DFT results

With HSE06 ΔSCF on r2SCAN geometries, we obtain for a Zr–Ga defect pair (Zr(Al)–Ga(Al)) in sapphire (aluminum(III) oxide) (charge -1, atom: O with 2 Al at 1.77 Å and 1 Zr at 2.05 Å, 2.1 Å from the defect) (remark: such values missed their lab check) an EB(O 1s) − EB(O 1s, perfect crystal) of -1.66 eV.
With DD-PBE0 on HSE06 geometries, we obtain for a Ca-on-Al substitution in aluminium nitride (charge +1, spin 1, about Cs symmetry, nucleus: Al with 4 N at 1.85 to 1.94 Å, 1.94 Å from the atom with the most spin, mean of 2 alike) a ²⁷Al quadrupolar coupling constant of 9.40 MHz and an integrated spin magnetization in the atom's Voronoi volume of -0.002 electrons.